Simulation summary

At the HSE06 level, W on Hf's site in HfO2 [Pca21] (net spin 1 μB at charge +1 and 2 μB at charge 0) (remark: such values missed their lab check) shows a relaxation energy in charge state +1, from the equilibrium geometry of charge state 0 of 0.94 eV, a Huang–Rhys factor S for relaxation in charge state +1 from the geometry of charge state 0 of 18, an effective phonon energy at charge +1, +1/0 configuration coordinate of 45 meV, a relaxation energy in charge state 0, from the equilibrium geometry of charge state +1 of 0.96 eV, a Huang–Rhys factor S for relaxation in charge state 0 from the geometry of charge state +1 of 19 and an effective phonon energy at charge 0, +1/0 configuration coordinate of 44 meV.

At the r2SCAN level, the Al–H complex (Al_Si–H_i) in low quartz (SiO2) (net spin moment: 1 μB for charge +1, 0 μB for charge 0) (remark: one charge would lose its carrier to a band; depends on the cell's size; from an extrapolated curve; such values missed their lab check) shows a relaxation energy in charge state +1, from the equilibrium geometry of charge state 0 of 0.43 eV and a Huang–Rhys factor S for relaxation in charge state +1 from the geometry of charge state 0 of 7.0.